Computed values

compound, symmetry, case, theory, remark, result
HfZrO4, P21, "Cr on Zr's site, an ordered alloy", DFT (r2SCAN), this charge state isn't settled, "Cr site-projected magnetic moment inside the PAW augmentation sphere, defect charge +1 1.12 μB; Cr site-projected magnetic moment inside the PAW augmentation sphere, defect charge 0 1.92 μB; Cr site-projected magnetic moment inside the PAW augmentation sphere, defect charge -1 2.66 μB; Cr site-projected magnetic moment inside the PAW augmentation sphere, defect charge -2 3.35 μB; Cr site-projected magnetic moment inside the PAW augmentation sphere, defect charge -4 3.39 μB"
"Si-substituted Pca2₁ HfO₂, 6.25% of cation sites", -, "film orientation (111), biaxial strain -1%, one Hf₃₀Si₂O₆₄ SQS, switching path: uniform, polar ↔ spacer layer swap", r2SCAN+rVV10, another path to the same state is lower, volume per cation site at the transition state 33.98 Å^3; calculated energy gap (at the transition state) 5.47 eV